r²SCAN on HSE06 geometries gives a Mg-for-Hf substitution complexed with a Sr-for-Hf substitution in ordered Hf₀.₅Zr₀.₅O₂ (space group Pc, monoclinic) (polar orthorhombic phase, Hf and Zr in alternate (001) planes, charge -1, spin 1/2, about C1 symmetry, nucleus: Zr with 7 O at 2.04 to 2.50 Å, 3.46 Å from the atom with the most spin) (remark: this charge is never the stable one) a ⁹¹Zr quadrupole coupling constant CQ of -64.8 MHz and a local spin population from Voronoi analysis of -0.003 electrons.
DFT (r2SCAN) predicts that Pt solute at the Σ3 (112)[11̄0] STGB in fcc Cu (ground-state solute position, one solute per 0.63 nm² of boundary) has a minimum Pt-Cu distance from the solute of 2.57 Å, a Bader charge of solute Pt of -0.73 e and a Voronoi volume VV of solute Pt of 12.6 Å3.
rev-vdW-DF2 gives an ordered monolayer of the phosphonic acid C11H23O3P (R-PO(OH)2 → RPO3H* + ½ H2, R = undec-10-enyl) on bare Pt(111) surface (coverage 4.28 molecules nm⁻², 2 per surface cell) (remark: this kind of calculation missed its lab check; such tilts were far too large) a mean polar angle of the tail axes w.r.t. the surface normal of 43 degrees.
HISS gives near-interface Hf_In in an a-HfO₂/a-In₂O₃ stack (z = 3.0 Å into a-In₂O₃ (z = 0 at interface 1), bonding neighbors: 6 O) (remark: one site in one model; a metastable level in HSE06) a Fermi level above the amorphous In₂O₃ VBM at which charge states +2 and +1 have equal formation energy of 1.12 eV.
HISS predicts that the oxygen vacancy with added hydrogen near the interface between Si₄O₅N₂ and (001) silicon (1.5 Å into the a-Si₄O₅N₂ from interface 1) (remark: one site in one model; the passivant doesn't stay bonded at the defect; its rebonding leaves an atom further out short of a bond; not checked against measurements) has an E_bind of H (isolated-atom reference, positive = stable against loss of the atom), same charge 0 with and without the atom of 1.15 eV.
PBEsol on r²SCAN geometries predicts that interstitial Be diffusion in NiSi (space group Pnma, orthorhombic) (c > a > b) (remark: not checked against measurements) has a migration barrier Em (∥ [010]) of 1.63 eV, a barrier to migration parallel to the (100) plane of 1.93 eV, an Em (3D) of 1.93 eV and a dissolution energy of Be at the rate-limiting saddle point (reference: bulk beryllium) of 2.62 eV.
DFT (r2SCAN) gives a Si vacancy near the SiO₂/Si(001) interface (model 3) (Si side of interface 1, 4.9 Å in, site bound to 4 Si) (remark: one site in one model; one charge is only metastable; the same calculation in HSE06 missed its lab check) a +2/+1 trap level above the silicon valence band edge of -0.29 eV.
DFT (r2SCAN) predicts that a B-for-P substitution in ordered In₀.₂₅Al₀.₇₅P (space group P4̄3m, cubic) (chemically ordered alloy) has a distance between B and its nearest neighbor Al in the +1 charge state of 2.31 Å, an off-centre displacement of the B atom at charge +1 of 0.05 Å, a distance between B and its nearest neighbor Al in the -1 charge state of 2.12 Å and an off-centre displacement of the B atom at charge -1 of 0.09 Å.
ωB97M-V/SMD//B3LYP-D4 gives aqueous-phase scission of the tin–oxygen bond in Sn(OH)₃-OSn(OH)₃ (a molecular model for SnO₂) by the F⁻ ion (with 3 extra explicit water molecules and 1 M etchant, route where the new group first attaches to the metal) (remark: this method missed its lab check; includes the metal's uptake of water; the metal may hold too few waters; forms with a further bridge, which can be much lower, were left out) a Gibbs free energy of the first transition state (Sn-F bond formation and H transfer) relative to the separated reactants at 25 °C of -65.2 kJ mol⁻¹, a ΔG(INT) relative to isolated reactants (bond unbroken, new metal-bound group other than H₂O, T = 25 °C) of -121.9 kJ mol⁻¹ and a relative free energy of TS2 at 25 °C (Sn-O cleavage, separated reactants taken as zero) of -74.1 kJ mol⁻¹.
harmonic transition-state theory on rev-vdW-DF2 gives PH₂* → PH* + H* on Al/Ru-terminated RuAl(110) (remark: this method missed its lab check on barriers; the saddle is mainly another motion than the bond's breaking) a log₁₀ of the forward rate constant kf (s⁻¹) at 200 °C of 9.1, a log₁₀ of the forward rate constant kf (s⁻¹) at 300 °C of 9.8, a log₁₀ of the forward rate constant kf (s⁻¹) at 400 °C of 10.3 and a log10(k_rev/s⁻¹) at 300 °C, per site at unit coverages of 5.9.
detailed balance with unit sticking on optB88-vdW//rev-vdW-DF2 predicts that NO on Al/Cu-terminated η2-CuAl(001) (axis setting b < c < a) (remark: the same calculation in rev-vdW-DF2 missed its lab check on binding energies) has a log₁₀ of the desorption rate coefficient in s⁻¹ at 200 °C of -12.2, a log₁₀ of the desorption rate coefficient in s⁻¹ at 300 °C of -7.1 and a log₁₀ of the desorption rate coefficient in s⁻¹ at 400 °C of -3.6.
DFT (r2SCAN) predicts that an O atom (bonded to 2 In, 1 Ga and 1 Zn; 3.98 Å from the defect) at interstitial H (charge +1; as a hydroxyl; nearest metals Ga at 2.3 Å, Ga at 2.6 Å, In at 2.8 Å, Zn at 2.9 Å and In at 3.0 Å) in InGaZnO₄ (amorphous, quench rate = 3 K/ps) (remark: not checked against measurements; a learned potential made the glass; includes a lasting rearrangement of the glass; without the cell's charged background, about 0.2 eV higher per unit of positive charge; with the core hole its sign may differ) has an O 1s binding energy shift in the initial-state approximation, relative to the O mean in the pristine film of -0.54 eV and an O 1s binding energy shift in the initial-state approximation, relative to the same atom without the defect of -0.32 eV.
hybrid DFT (HSE06) gives a Cl-for-Se substitution complexed with a N-for-Se substitution in 2H-WSe₂ (2H polytype, at the measured lattice, charge 0, C3v symmetry, local vibrational mode: the highest of 3, 2-fold degenerate) a harmonic wavenumber ν̃ of 618 cm-1.
r²SCAN+rVV10 gives an interstitial of Ti within the atomic layer of free-standing single-layer TiS₃ (remark: depends on the cell's size; a carrier spreads over the cell; the same atoms are lower as another defect; such values missed their lab check) a double donor level (2+/+) above Ev of -0.31 eV, a double donor level (2+/+) below Ec of 0.83 eV and a CTL (+2/+1) w.r.t. vacuum of -5.90 eV.
PBEsol on r²SCAN geometries gives interstitial Re diffusion in MoSi₂ (space group I4/mmm, tetragonal) (remark: not checked against measurements) a barrier to migration parallel to the (001) plane of 1.36 eV, an Em (3D) of 2.09 eV, a true interstitial energy above the ground-state configuration on a host lattice site of 0.09 eV and a direct interstitial hopping barrier (no intermediate substitutional configuration) of 1.27 eV.
r²SCAN ΔSCF on r²SCAN+rVV10 geometries gives a Cl atom (in BCl2; bonded to B; one of 2 alike) of reacted BCl3 (split into BCl2 (on Si) and Cl (on Si)) on Si(111)-2×2 with adatoms plus rest atoms, clean (surface coverage 0.65 nm⁻²) (remark: not checked against measurements; the real surface's full reconstruction is left out; other products may be lower; less sure, as electrons probably drifted into a level that the hole pulls down) a Cl 2p3/2 XPS chemical shift referenced to the Cl atom bonded to B in the free BCl₃ molecule of -2.24 eV and a final-state component ΔE_final of the Cl 2p3/2 shift from Cl bonded to B in BCl₃ gas of -2.09 eV.
PBEsol on r²SCAN geometries predicts that Zn diffusion by exchange with a vacancy in Ni₂Al₃ (space group P3̄m1, trigonal) (Al-site substitutional–vacancy pair, vacancy also on the Al site) (remark: not checked against measurements) has a solute–vacancy binding energy (positive = attractive) of 0.00 eV.
DFT (r2SCAN) gives an O atom (bonded to 2 Ga and 1 Zn; 3.60 Å from the defect) at an O vacancy (charge 0; the missing O was bonded to 2 Ga and 1 Zn; nearest metals Ga at 1.6 Å, Ga at 1.8 Å, Zn at 2.5 Å, Zn at 3.0 Å and Zn at 3.4 Å) in a-GaZnO (Ga:Zn = 1:5) (remark: not checked against measurements; a learned potential made the glass; with the core hole its sign may differ) an O 1s binding energy shift in the initial-state approximation, relative to the O mean in the pristine film of -0.02 eV and an O 1s binding energy shift in the initial-state approximation, relative to the same atom without the defect of -0.03 eV.
r²SCAN+rVV10 predicts that the reaction Ga-O + HCl → Ga-Cl + H-O of one molecule with one Ga-O bond in amorphous Ga₂O₃ network (one 2.03 Å bond, chosen for its low-lying saddle point, between the attacked Ga (bonded to 5 O) and the leaving O (bonded to 4 Ga, at 92°, 94° and 138° to the bond)) (remark: a learned potential made the glass; other bonds change too; the molecule splits at another bond first) has a ZPE-corrected minus uncorrected reaction energy (both measured from the free gas and the empty glass) of 0.19 eV.
r²SCAN ΔSCF on HSE06+D3(BJ) geometries gives an O atom (bonded to 2 Hf at 1.95 to 1.99 Å with an angle of 108°; 4.0 Å from the defect's centre; 0.8 Å into the amorphous HfO2 from the interface) at a Se vacancy with added 2 H (charge -1; spin moment 1 μB; 2.0 Å into the monolayer WSe2 from the interface) in a stack of amorphous HfO₂ on single-layer WSe₂ (remark: atoms' shifts narrowly missed their lab check; one small model of the interface; the mean of any spin-split line) a XPS binding-energy shift of O 1s from the same atom's defect-free value of 0.10 eV.
DD-r²SCAN predicts that a Mg-for-Si substitution complexed with a P-for-C substitution in 4H-SiC (lowest-energy configuration for each charge state) (remark: not checked against measurements) has a lowest principal value of the force dipole tensor at defect charge q = -1, Fermi level at the top of the valence band (positive when it dilates the crystal) of 21.9 eV, an intermediate principal value of the elastic dipole tensor (positive = expansive) for charge state -1, Fermi level at the VBM of 28.9 eV and a highest principal component of the elastic dipole tensor, P_max (charge state -1, Fermi level at the valence band maximum, positive for expansion of the host) of 28.9 eV.
PBEsol (partly with r²SCAN force constants) + T-matrix and Boltzmann transport predicts that Na in an interstitial position in β-Si₃N₄ (defect charge +1, conc. 1E20 cm-3, temp. 300 K, relaxation-time approx., w/o free-carrier scattering) (remark: the same calculation in r2SCAN missed its lab check on dopants that give free carriers; the defect's scattering is probably a little low; this method makes the pure crystal's conductivity far too high; rough, as an atom is too loosely held to be harmonic) has a phonon frequency at 50% thermal conductivity accumulation of 4.5 THz and a Λph at 50% cumulative κph of 190 nm.
DFT (LDA) predicts that polar orthorhombic (Pca21) HfO2 with Be on 3.12% of the cation sites and compensating vacancies on 1.56% of the O sites (clamped to the polar phase's (001) plane at 0% biaxial strain, in its own lowest orientation, one quasi-random Hf31BeO63 cell) (remark: not checked against measurements) has a shortest pseudocubic lattice parameter of 4.990 Å, an intermediate-length cell edge in the pseudocubic setting of 4.992 Å and a longest edge of the pseudocubic cell of 5.182 Å.
PBE0-D3(BJ)/SMD//B3LYP-D4 gives the aqueous cleavage of the Si-O bond of Si(OH)2F-OH by HO2⁻ (keeping its O-O bond) (3 extra explicit H2O, [etchant] = 1 M, associative pathway) (remark: this method missed its lab check) an effective activation Gibbs energy at 25 °C (maximum rise above the lowest preceding minimum, reactants included) of 60.9 kJ mol⁻¹ and a log10(k_Eyring/s⁻¹) per bond at 25 °C with 1 mol/L etchant of 2.1.